Relaxed structures from a DFT study of the aqueous cleavage of the Si-O bond of Si(CH3)(OH)2-OSiH3 (a cluster model of a low-k organosilicate) by acid hydrolysis with H3O⁺; 1 further explicit water

They can include metastable forms and fragments. Learned potentials proposed many of the starting structures.

The reactants' complex (1 C, 13 H, 5 O and 2 Si atoms, charge +1, singlet), relaxed in B3LYP-D4 in a continuum of water:
21
pbc="F F F"
C -2.783 0.411 1.153
Si -1.083 0.221 0.494
O 0.066 1.127 1.266
O -0.979 0.715 -1.1
O -0.551 -1.31 0.606
Si 0.658 -2.392 0.303
O 2.561 1.136 0.02
O 1.39 0.942 -2.155
H -3.096 1.467 1.12
H -2.832 0.063 2.197
H -3.496 -0.18 0.555
H -0.122 2.06 1.457
H -1.668 0.44 -1.727
H 1.066 -2.303 -1.119
H 0.138 -3.746 0.6
H 1.822 -2.094 1.172
H 1.626 0.119 -2.624
H 3.096 0.359 0.252
H 1.78 1.118 0.623
H 0.428 0.846 -1.838
H 1.98 1 -1.256

The products' complex (1 C, 13 H, 5 O and 2 Si atoms, charge +1, singlet), relaxed in B3LYP-D4 in a continuum of water:
21
pbc="F F F"
C 3.142 1.056 0.556
Si 1.418 0.536 0.909
O 0.294 1.708 0.534
O 1.327 0.14 2.497
O -1.573 -0.99 -1.07
Si -2.508 -2.374 -1.073
O 0.88 -0.696 -0.06
O -1.914 1.465 -0.753
H 3.25 1.345 -0.5
H 3.845 0.235 0.769
H 3.42 1.917 1.185
H 0.354 2.565 0.987
H 0.484 -0.161 2.872
H -3.828 -1.957 -1.592
H -1.894 -3.394 -1.955
H -2.632 -2.915 0.301
H -1.882 1.951 -1.598
H -1.896 0.442 -0.958
H 1.398 -1.515 -0.096
H -1.037 1.638 -0.252
H -0.647 -0.995 -0.702

An intermediate (1 C, 13 H, 5 O and 2 Si atoms, charge +1, singlet), relaxed in B3LYP-D4 in a continuum of water:
21
pbc="F F F"
C 0.412 1.862 -0.247
Si -0.79 0.463 -0.112
O -1.294 -0.332 -1.467
O -1.508 0.107 1.332
O 0.521 -0.844 0.071
Si 0.801 -2.2 -0.926
O 2.056 -0.452 2.02
O -2.344 1.772 -0.273
H 0.985 1.941 0.69
H -0.063 2.833 -0.443
H 1.128 1.648 -1.056
H -2.082 -0.029 -1.939
H -1.176 -0.674 1.798
H 1.138 -1.746 -2.287
H -0.386 -3.074 -0.905
H 1.958 -2.865 -0.29
H 2.116 -1.229 2.601
H 1.184 -0.701 0.871
H 2.97 -0.264 1.749
H -3.244 1.428 -0.135
H -2.382 2.355 -1.051
